Calculated properties

r2SCAN+rVV10 run on rocksalt ThSb finished: Th 6d contribution to N(EF) in states per eV per Th atom = 0.81, Th 5f contribution to N(EF) in states per eV per Th atom = 0.47, Sb 5s contribution to N(EF) in states per eV per Sb atom = 0.006, Sb 5p contribution to N(EF) in states per eV per Sb atom = 0.099
r²SCAN run on Nb2Ru3Ga [P4/mmm] finished: Ga 4p orbital occupancy per atom = 2.1, centroid of the occupied Ga 4p PDOS (EF = 0) = -4.28 eV
r²SCAN run on Sc5Pt3 [P63/mcm] finished: CIE 1976 lightness = 78, CIE a* = 4, CIELAB yellow-blue coordinate b* = 12, CIE 1976 a,b chroma = 12
r²SCAN run on La6Mg23Sb [Fm-3m] finished: unscreened plasma energy of the conduction electrons = 1.92 eV, lowest volume plasmon energy Ep = 11.09 eV, −ε1/ε2 at 633 nm = 0.61, total solar absorptance of an opaque surface = 34 %, T_lum (film thickness 10 nm) = 26 %, avg. Im ε_inter for λ from 800 to 2500 nm = 53
r²SCAN run on NaPrTiO4 [P4/nmm] finished: EFG Vzz (Na) = -0.46 ×10²¹ V/m², EFG asymmetry parameter η at the Na site = 0.00, absolute value of eQV_zz/h at the sodium nucleus = 1.15 MHz, max. NQR freq. (Na) = 0.577 MHz, EFG Vzz (Ti) = 2.44 ×10²¹ V/m², EFG asymmetry parameter η at the Ti site = 0.00
HSE run on Cs2BaSnO4 [I-4] finished: calculated Eg^dir = 4.29 eV, calculated Eg (with SOC) = 4.19 eV, calculated minimum vertical band gap in the presence of SOC = 4.25 eV
r²SCAN run on HfMoCu [P4/nmm] finished: unscreened plasma energy of the conduction electrons = 4.72 eV, minimum unscreened plasma energy over polarizations = 3.43 eV, lowest volume plasmon energy Ep = 12.50 eV, total solar absorptance of an opaque surface = 44 %, T_lum (film thickness 10 nm) = 15 %, hyperbolic bandwidth = 0.00 eV
r2SCAN+rVV10 run on BaGa2Te4 [Cccm] finished: Ba 5p orbital occupancy per atom = 6.0, mean energy of the filled barium 5p states measured from the valence band edge = -12.94 eV, Ga 4s orbital occupancy per atom = 1.1, mean energy of the filled gallium 4s states measured from the valence band edge = -6.44 eV, Ga 4p orbital occupancy per atom = 1.9, Te 5s orbital occupancy per atom = 1.7
r²SCAN run on Ni3As [Cmcm] finished: nearest-neighbour Ni–As distance = 2.28 Å
r²SCAN run on Sc4CoNi2Rh [R-3m] finished: cell volume per atom = 16.0 Å3/atom
r2SCAN+rVV10 run on Zn2(O2)F4 [Cm] finished: hole effective mass along the a axis = 5.0 m_0, hole effective mass along the b axis = 15 m_0
r²SCAN run on Sr2Rh4InSn3 [P-4m2] finished: ε2^inter(3 eV) = 7.3, ε2^inter(5 eV) = 4.9